compound  case  functional  remark  result
elementary step IrF3* → IrF2* + F* at the Al/Ir-terminated (110) surface of IrAl  -  harmonic transition-state theory on optB88-vdW//rev-vdW-DF2  the same calculation in rev-vdW-DF2 missed its lab check on barriers; further bonds break past the saddle  log10 kf(200 °C) in s⁻¹ 8.5; log10 kf(300 °C) in s⁻¹ 9.5; log10 kf(400 °C) in s⁻¹ 10.1; log10 of the site-normalized backward rate constant in s⁻¹ at unit coverages, 300 °C 7.2
reaction of surface-bound H2O with one bromine adatom that leaves HBr and OH adsorbed on the Mo/N-terminated (001) face of beta-phase Mo2N  -  harmonic transition-state theory on r2SCAN+rVV10//rev-vdW-DF2  the same calculation in rev-vdW-DF2 missed its lab check on barriers; only an estimate, as no saddle converged  log10 of the forward rate constant in s⁻¹ at 200 °C, per site at unit coverages -4.1; log10 of the forward rate constant in s⁻¹ at 300 °C, per site at unit coverages -1.1; log10 of the forward rate constant in s⁻¹ at 400 °C, per site at unit coverages 1.0
surface reaction CO(ads) → C(ads) + O(ads) on Mo(110) with 10.7 preadsorbed O atoms per nm²  A = 1.12 nm²  harmonic transition-state theory on RPBE//rev-vdW-DF2  the layer has a lower arrangement that the search missed; the layer rearranges into a higher form than its reference, and a lower one may exist  log10 kf(200 °C) in s⁻¹ -5.8; log10 kf(300 °C) in s⁻¹ -2.8; log10 kf(400 °C) in s⁻¹ -0.7; log10 of the site-normalized backward rate constant in s⁻¹ at unit coverages, 300 °C -9.2
*AlH(CH3)2 + *RhCl3 → *AlH(CH3)2Cl + *RhCl2 on the mixed Al/Rh-terminated RhAl(110) surface  -  harmonic transition-state theory on optB88-vdW//rev-vdW-DF2  the same calculation in rev-vdW-DF2 missed its lab check on barriers; a bond is so stretched that an adsorbate may be little more than its pieces; the saddle is only one stage's, and another may be higher; DFT didn't follow the whole path  log10 of the forward rate constant in s⁻¹ at 200 °C, per site at unit coverages 10.9; log10 of the forward rate constant in s⁻¹ at 300 °C, per site at unit coverages 11.1; log10 of the forward rate constant in s⁻¹ at 400 °C, per site at unit coverages 11.2; log10 of the site-normalized backward rate constant in s⁻¹ at unit coverages, 300 °C 4.4
the reaction Cu(dmap)2* → Cu(CH3N(CH3)CH2C(CH3)O)(dmap)* + H* on Al-terminated θ-CuAl2(001) precovered with 15.9 Al per nm²  1.83 nm² cell, dmap: 1-dimethylamino-2-propoxide  harmonic transition-state theory on r2SCAN+rVV10//rev-vdW-DF2  the same calculation in rev-vdW-DF2 missed its lab check on clean surfaces' barriers; an adsorbed state may be short-lived; may be too fast, as any rise to the separated fragments isn't counted  log10 kf(200 °C) in s⁻¹ -2.7; log10 kf(300 °C) in s⁻¹ 0.0; log10 kf(400 °C) in s⁻¹ 2.0
elementary step RhCl(PF3)2* → Rh(PF3)2* + Cl* on NH-covered Rh(111) with 3.8 preadsorbed NH per nm²  A = 1.57 nm²  harmonic transition-state theory on rev-vdW-DF2  this method missed its lab check on clean surfaces' barriers; it may split as it lands; may be too fast, as any rise to the separated fragments isn't counted  log10 kf(200 °C) in s⁻¹ 8.7; log10 kf(300 °C) in s⁻¹ 9.4; log10 kf(400 °C) in s⁻¹ 10.0
splitting of surface-bound SiI2N(C(CH3)(NCH(CH3)2))(CH(CH3)2) into surface-bound SiI2 and N,N'-diisopropylacetamidinate fragments on the Si-terminated (111) face of CoSi2  iPr-amd: N,N'-diisopropylacetamidinate  harmonic transition-state theory on RPBE//rev-vdW-DF2  -  log10 kf(200 °C) in s⁻¹ 2.5; log10 kf(300 °C) in s⁻¹ 4.3; log10 kf(400 °C) in s⁻¹ 5.6; log10 of the site-normalized backward rate constant in s⁻¹ at unit coverages, 300 °C 2.0
surface reaction CHCHC_ads → CHC_ads + CH_ads on tetragonal WSi2(112), Si termination  -  harmonic transition-state theory on rev-vdW-DF2  this method missed its lab check on barriers; a much lower path may exist  log10 kf(200 °C) in s⁻¹ -10.5; log10 kf(300 °C) in s⁻¹ -6.4; log10 kf(400 °C) in s⁻¹ -3.5
AlH* → Al* + H* step on the (110) surface of NiAl with mixed Al/Ni termination  -  harmonic transition-state theory on RPBE//rev-vdW-DF2  -  log10 kf(200 °C) in s⁻¹ 5.9; log10 kf(300 °C) in s⁻¹ 7.2; log10 kf(400 °C) in s⁻¹ 8.1; log10 of the site-normalized backward rate constant in s⁻¹ at unit coverages, 300 °C 11.0
the reaction Al(C2H5)I2* → Al(C2H5)I* + I* on Al/Sc-terminated Al3Sc(111)  -  harmonic transition-state theory on RPBE//rev-vdW-DF2  -  log10 kf(200 °C) in s⁻¹ 11.5; log10 kf(300 °C) in s⁻¹ 11.7; log10 kf(400 °C) in s⁻¹ 11.8; log10 of the site-normalized backward rate constant in s⁻¹ at unit coverages, 300 °C 9.7; log10 of the reactive uptake coefficient per gas-surface collision at T = 300 °C 0.0
the reaction CH3NHCH2* → CH3NHCH* + H* on Ni-terminated δ-Ni2Si(100) (axes b < a < c)  -  harmonic transition-state theory on RPBE//rev-vdW-DF2  -  log10 kf(200 °C) in s⁻¹ 5.8; log10 kf(300 °C) in s⁻¹ 7.1; log10 kf(400 °C) in s⁻¹ 8.1; log10 of the site-normalized backward rate constant in s⁻¹ at unit coverages, 300 °C 9.0
conversion of the ring species cyclo[CH2CH2CH2CH2CH2CH2CH2CH]* to cyclo[CH2CH2CH2CH2CH2CH2CHCH]* with release of H* onto Cu(111)  -  harmonic transition-state theory on rev-vdW-DF2  this method missed its lab check on barriers  log10 kf(200 °C) in s⁻¹ 8.7; log10 kf(300 °C) in s⁻¹ 9.5; log10 kf(400 °C) in s⁻¹ 10.1; log10 of the site-normalized backward rate constant in s⁻¹ at unit coverages, 300 °C 6.1
MoF2* → MoF* + F* on the Si-terminated Mo3Si(110) surface  -  harmonic transition-state theory on RPBE//rev-vdW-DF2  -  log10 kf(200 °C) in s⁻¹ 11.5; log10 kf(300 °C) in s⁻¹ 11.6; log10 kf(400 °C) in s⁻¹ 11.8; log10 of the site-normalized backward rate constant in s⁻¹ at unit coverages, 300 °C 6.9
the reaction CNH* → CN* + H* on Si-terminated hexagonal MoSi2(10-11)  -  harmonic transition-state theory on RPBE//rev-vdW-DF2  -  log10 kf(200 °C) in s⁻¹ 2.4; log10 kf(300 °C) in s⁻¹ 4.3; log10 kf(400 °C) in s⁻¹ 5.7
elementary step Ti(NH2)I* → Ti(NH)I* + H* at the N/Ti-terminated (100) surface of TiN  -  harmonic transition-state theory on RPBE//rev-vdW-DF2  the barrier may be too low, as DFT didn't follow the whole path  log10 kf(200 °C) in s⁻¹ 5.5; log10 kf(300 °C) in s⁻¹ 6.8; log10 kf(400 °C) in s⁻¹ 7.7; log10 of the site-normalized backward rate constant in s⁻¹ at unit coverages, 300 °C 10.0
reaction CH3NC(CH3)NCH* → CH3NC(CH3)N* + CH* on Ru/Si-terminated CsCl-type RuSi(110)  -  harmonic transition-state theory on optB88-vdW//rev-vdW-DF2  the same calculation in rev-vdW-DF2 missed its lab check on barriers  log10 kf(200 °C) in s⁻¹ 3.5; log10 kf(300 °C) in s⁻¹ 5.2; log10 kf(400 °C) in s⁻¹ 6.4; log10 of the site-normalized backward rate constant in s⁻¹ at unit coverages, 300 °C 5.4
HCO(ads) → CH(ads) + O(ads) on Si-terminated RhSi(011) (MnP type, axes b < a < c)  -  harmonic transition-state theory on optB88-vdW//rev-vdW-DF2  the same calculation in rev-vdW-DF2 missed its lab check on barriers  log10 kf(200 °C) in s⁻¹ 1.3; log10 kf(300 °C) in s⁻¹ 3.4; log10 kf(400 °C) in s⁻¹ 4.9; log10 of the site-normalized backward rate constant in s⁻¹ at unit coverages, 300 °C 8.6
elementary step *CH2CCHC(CH2)O → *CH2C(O)CHCCH + *H over Sc/Si-terminated ScSi(010) (lattice parameters ordered c < a < b)  -  harmonic transition-state theory on RPBE//rev-vdW-DF2  -  log10 kf(200 °C) in s⁻¹ -0.5; log10 kf(300 °C) in s⁻¹ 1.8; log10 kf(400 °C) in s⁻¹ 3.4; log10 of the site-normalized backward rate constant in s⁻¹ at unit coverages, 300 °C 3.4
the reaction TiCl4* → TiCl3* + Cl* on Si-terminated C54-TiSi2(111) precovered with 17.6 Ti per nm²  1.36 nm² cell  harmonic transition-state theory on r2SCAN+rVV10//rev-vdW-DF2  the same calculation in rev-vdW-DF2 missed its lab check on clean surfaces' barriers; it may split as it lands; the program warned about an electronic state; may be too fast, as any rise to the separated fragments isn't counted  log10 kf(200 °C) in s⁻¹ 10.0; log10 kf(300 °C) in s⁻¹ 10.5; log10 kf(400 °C) in s⁻¹ 10.9
reaction Hf(HN(CH3)2)(N(CH3)2)2(NH)* → Hf(N(CH3)2)2(NH)* + HN(CH3)2* on Hf/N-terminated HfN(100)  -  harmonic transition-state theory on rev-vdW-DF2  this method missed its lab check on barriers; the program warned about an electronic state  log10 kf(200 °C) in s⁻¹ 1.5; log10 kf(300 °C) in s⁻¹ 3.5; log10 kf(400 °C) in s⁻¹ 4.9; log10 of the site-normalized backward rate constant in s⁻¹ at unit coverages, 300 °C 3.7
CH2CH(ads) → CH2(ads) + CH(ads) on Ni(111)  -  harmonic transition-state theory on rev-vdW-DF2  this method missed its lab check on barriers  log10 kf(200 °C) in s⁻¹ 5.4; log10 kf(300 °C) in s⁻¹ 6.7; log10 kf(400 °C) in s⁻¹ 7.6; log10 of the site-normalized backward rate constant in s⁻¹ at unit coverages, 300 °C 6.1
the reaction ring-C6* → chain-C6* on Ni/Si-terminated NiSi(111)  chain-C6: a chain of bare carbon atoms, ring-C6: a ring of bare carbon atoms  harmonic transition-state theory on rev-vdW-DF2  this method missed its lab check on barriers; the surface itself rearranges  log10 kf(200 °C) in s⁻¹ -8.6; log10 kf(300 °C) in s⁻¹ -4.6; log10 kf(400 °C) in s⁻¹ -1.7; base-10 logarithm of the reverse reaction rate constant in s⁻¹ at 300 °C 2.1
the reaction cyclo[CH(SiH2)CHCHCHCH]* → (Cp)* + SiH2* on Co/Si-terminated CoSi(100)  -  harmonic transition-state theory on RPBE//rev-vdW-DF2  -  log10 kf(200 °C) in s⁻¹ 6.4; log10 kf(300 °C) in s⁻¹ 7.7; log10 kf(400 °C) in s⁻¹ 8.7; log10 of the site-normalized backward rate constant in s⁻¹ at unit coverages, 300 °C 8.4
*HCHO → *CH2 + *O over Pt(111)  -  harmonic transition-state theory on RPBE//rev-vdW-DF2  the reactant is unbound in this method, so this means little  log10 kf(200 °C) in s⁻¹ -2.4; log10 kf(300 °C) in s⁻¹ 0.4; log10 kf(400 °C) in s⁻¹ 2.3